Al1 Ca1 Y2 in P4/mmm, tetragonal
functional: r²SCAN
CIE L*: 79
CIE 1976 a* coordinate: 2
CIE 1976 b* coordinate: 5
chroma (C*ab): 6

Pt2 Sc1 in I41/amd, tetragonal
functional: r²SCAN
CIE L*: 78
CIE 1976 a* coordinate: 0.00
CIE 1976 b* coordinate: 0.00
chroma (C*ab): 1